Computed values

Cr2Ni2AgAu3 (Fmmm, no. 69) was studied in hybrid DFT (HSE06) (remark: doubtful), where its arithmetic mean of the Voigt and Reuss shear moduli equals 35.49 GPa, its VRH Young's modulus equals 96.40 GPa, its Poisson's ratio from the Hill-averaged bulk and shear moduli equals 0.358, its polycrystalline longitudinal sound velocity equals 3.666 km s⁻¹, its speed of sound (shear waves, polycrystal) equals 1.724 km s⁻¹ and its θD from elastic constants equals 229.3 K.
CsHgN3O6 (R3, no. 146) was studied in WC, where its hole effective mass (harmonic mean over directions) equals 1.320 m0.
Mg7CdSi4 (P-43m, no. 215) (+0.75% shear strain between [110] and [001]) was studied in DFT (r2SCAN), where its mean nearest-neighbor separation equals 2.728 Å, its shortest bond length from Si to its first coordination sphere equals 2.709 Å and its maximum first-shell bond length around silicon equals 2.775 Å.
C18H16N4O2 (P-1, no. 2) (at 4 GPa) was studied in HSE06+D3(BJ), where its calculated Eg equals 2.30 eV.
FeMoO4Cl (P4/nmm, no. 129) was studied in rVV10, where its calculated lowest direct bandgap equals 0.948 eV.
TlGaF6 (R-3, no. 148) (+3% biaxial strain in the (0001) plane, other dimensions held) was studied in PET-OMAD-S+D3(BJ) (machine-learned potential), where its strain energy equals 3.744 meV atom⁻¹ and its direction-averaged in-plane stress σip (positive for tension) equals 1.394 GPa.
C2N4O4Te3 (C2/c, no. 15) (+3% uniaxial strain along [100], other dimensions held) was studied in HSEsol, where its calculated lowest direct bandgap equals 1.319 eV.
Within PBEsol+D3, BiOF (R-3m, no. 166) (+4.5% shear strain between [1-100] and [0001]) (remark: doubtful) is found to have a CBM effective mass of 0.55 m0.
Within WC, VRe2 (Fd-3m, no. 227) is found to have a N(E) within ~0.2 eV of EF of 1.273 states/eV per atom, a degree of spin polarisation around EF of -3.43 % and a highest spin magnetic moment among all atomic sites of 0.859 μ_B.
Within DFT (r2SCAN), In4GaSb5 (I-4, no. 82) is found to have an enthalpy of formation of -0.24 eV atom⁻¹.
Within rVV10, Xe (P63/mmc, no. 194) (at 4 GPa) is found to have a calculated lowest direct bandgap of 6.122 eV. As measured, Xe (solid, Fm-3m) at ambient pressure has a band gap of 9.3 eV (55 K).
Within EV93, SrCa2Cu9 (R-3m, no. 166) (-3% biaxial strain in the (0001) plane, other dimensions held) is found to have a N(E) within ~0.4 eV of EF of 0.452 states/eV per atom.
Ta2WCo5 (Pmmm, no. 47) (at 12 GPa) was studied in DFT (r2SCAN), where its maximum first-shell bond length around cobalt equals 2.687 Å and its ΔV/V0 equals -4.023 %.
Within DFT-PBEsol, Cd3S2Se (R3m, no. 160) is found to have a CBM effective mass of 0.09 m0.
Mg3Cd3S4Se2 (P3m1) (-1.5% biaxial strain in the (0001) plane) was studied in GAM, where its hole effective mass (harmonic mean over directions) equals 0.523 m0, its strain energy equals 3.839 meV atom⁻¹ and its direction-averaged in-plane stress σip (positive for tension) equals -1.379 GPa.
BaAgAl2 (R-3m, no. 166) was studied in DFT (r2SCAN), where its atomic volume equals 27.1 Å³/atom.
La2Mn2O5 (Pbam, no. 55) was studied in vdW-DF2, where its total magnetic moment per atom equals 0.80 μB/atom.
Within AM05, TiAuNiGa (F-43m, no. 216) is found to have a N(E) within ~0.2 eV of EF of 0.606 states/eV per atom and an average vF of 3.915 10⁵ m/s.
Within r2SCAN+D3(BJ), C5H9Cl4Hg2NO2 (P1, no. 1) is found to have a CBM effective mass of 1.08 m0.
Within DFT (r2SCAN), TiAlRu (Pmma, no. 51) is found to have a calculated Eg of 0.00 eV.
AgCN (P6mm) was studied in rev-vdW-DF2, where its CBM effective mass equals 0.36 m0.
Within PET-OMat-S (machine-learned potential), Ir5Ni2 (I4/mmm, no. 139) (at 2 GPa) is found to have an atomic volume of 13.4 Å³/atom.
Ta4NbMo (Amm2, no. 38) was studied in AM05, where its N(E) within ~0.2 eV of EF equals 1.174 states/eV per atom.
Within PET-OMAD-S (machine-learned potential), InCuTiCl6 (P312) (-0.75% biaxial strain in the (0001) plane) is found to have an atomic volume of 25.2 Å³/atom.